Calculated properties

Compound, System, Theory, Remark, Migration barrier of the pair of substitutional S and a vacancy on Ir sites (along [-101]) [eV], Migration barrier of the pair of substitutional S and a vacancy on Ir sites (along [1-21]) [eV], Migration barrier of the S interstitial or interstitialcy (along [-101]) [eV], Migration barrier of the S interstitial or interstitialcy (along [1-21]) [eV]
interfacial diffusion of S at the Ir(111)/TaN(0001) coincidence interface with N-terminated WC-type TaN, "matched at 16:13 surface cells, rotated by 13.9°, TaN strained by 2.7% and 2.7%", RPBE, the same calculation in r2SCAN missed its lab check; an idealized interface, 2.76, 2.76, 1.43, 1.43